Pb₂InNbO₆ [Imm2, no. 44] by HSE06 -> calculated minimum vertical gap between the valence and conduction bands 4.11 eV, ρ 8.35 g/cm^3
Hf6AlPb2 [P-62m] by r2SCAN+rVV10 -> V/N 21.8 Å3/atom